PBEsol run on Ga2MgN4Pb (space group I-42m, #121) finished: compression modulus = 144 GPa
PET-MAD-S 1.6+D3(BJ) (machine-learned potential) run on InN2Sc (space group R3m, #160) finished: compression modulus = 139 GPa
SevenNet-l3i5 (machine-learned potential) run on LaNaOTe (space group P4/nmm, #129) finished: compression modulus = 48 GPa
PET-MAD-S 1.6 (machine-learned potential) run on FrTl2NbSe3S (space group Cm) finished: compression modulus = 19 GPa
PET-MAD-S 1.6 (machine-learned potential) run on CuPt2W (space group Pmmm, #47) finished: compression modulus = 226 GPa
PBEsol run on CaMnTe2O8 (space group C2/m) finished: compression modulus = 67 GPa
HSE06 run on Nb2TiSiC4 (space group P3m1) finished: compression modulus = 201 GPa
MACE-MPA-0 (machine-learned potential) run on CuInSiTe4 (space group I-4, #82) finished: compression modulus = 27 GPa
PBEsol run on CsVS2 (space group C2/c) finished: compression modulus = 20 GPa
PET-MAD-S 1.6 (machine-learned potential) run on Hg3STe2 (space group Cmc21, #36) finished: compression modulus = 43 GPa
PBEsol run on PdAg2Sn4 (space group R-3m) finished: compression modulus = 78 GPa
PBEsol run on Bi3Ca2 (space group Immm, #71) finished: compression modulus = 42 GPa